DFT results

Pb2Hg2S3Te (Amm2)
functional: PET-MAD-S 1.6 (machine-learned potential)
remark: without LO-TO splitting
highest optical phonon frequency at Γ: 255 cm⁻¹